First-principles data

Q: What does vdW-DF2 give for BF3 on the Ru(0001) surface covered by one monolayer of H occupying fcc threefold hollows (intact molecule, surface coverage 0.99 nm^-2) (remark: not checked against measurements)?
A: The Ead (negative values indicate attraction to the surface) is -0.20 eV.

Task: estimate the transition-state theory on optB88-vdW//r2SCAN+rVV10 (no better than guessing on published processes) result for the initial uptake of bis(cyclopentadienyl)dihydridomolybdenum with no inhibitor on Mo native oxide (a-MoO3 model, OH density 4.1 nm⁻²) versus a-SiO2 (OH density 4.1 nm⁻²) (p_precursor = 10 Pa) (remark: r2SCAN+rVV10 missed its lab check on sticking probabilities; first steps on ideal surfaces, not a film's selectivity; one patch of a glass that a learned potential made; the limits are for a further step that takes 1 s or no time; the slab has a lower form; this approach missed its lab check on selectivity; uptake on SiO2 may be too high; uptake on oxidised Mo is rough).
Answer: lower limit of the base-10 logarithm of the rate of uptake on oxidised Mo relative to that on SiO2 at 150 °C 0.0, lower limit of the base-10 logarithm of the rate of uptake on oxidised Mo relative to that on SiO2 at 250 °C -7.9, lower limit of the base-10 logarithm of the rate of uptake on oxidised Mo relative to that on SiO2 at 350 °C -7.1, upper limit of log10 of the uptake rate on oxidised Mo over that on SiO2 at 150 °C 2.9, upper limit of log10 of the uptake rate on oxidised Mo over that on SiO2 at 250 °C 3.2 and upper limit of log10 of the uptake rate on oxidised Mo over that on SiO2 at 350 °C 3.4

Task: estimate the r2SCAN ΔSCF on r2SCAN+rVV10 geometries result for a surface Ni atom (bonded to 6 Al and 4 Ni, and to 2 C of the adsorbate; 0.1 Å above the adsorbate-free surface's top heavy atom) beside intact adsorbed C2H4 on bare (110) face of NiAl (coverage 1.08 × 10¹⁴ cm⁻²) (remark: its lab check passed, but had no case like this).
Answer: Ni 2p3/2 BE (vs. EF, one-point calibration to experiment) 853.15 eV, Ni 2p3/2 binding energy shift relative to the substrate peak 0.28 eV, initial-state contribution to the substrate-referenced nickel 2p3/2 binding-energy shift 0.35 eV and Ni 2p3/2 XPS shift due to final-state effects, measured from the substrate's own peak -0.07 eV

Q: What does HSE06 ΔSCF give for a Si atom (bonded to 4 O at 1.58 to 1.66 Å; 1.7 Å into the amorphous SiO2 from the interface) in a stack of 4H-SiC(11-20)/SiO2 interface structure (remark: atoms' shifts narrowly missed their lab check; one small model of the interface; the frozen core made Si's shifts 12% too large in test molecules; includes this model's interface dipole)?
A: The ΔEB(Si 2p) referenced to the average line position inside the 4H-SiC layer is 2.01 eV.